orthorhombic Pd2B(010)/tetragonal zinc germanium arsenide (110); r2SCAN+rVV10; minimum distance across the interface d_min: 2.09 Å; interface dipole Δ: -0.11 eV